At the r2SCAN ΔSCF level, an O atom (neighbours Ga at 1.89 Å (which has 5 O), Zn at 2.02 Å (4 O), In at 2.04 Å (5 O)) in amorphous InGaZnO4 with a low mass density of 5.53 g cm⁻³ (quenched structure 7, no defects) (remark: not checked against measurements; a learned potential made the glass) shows an O 1s XPS binding energy shift vs. the mean over O atoms in the defect-free film of -0.02 eV.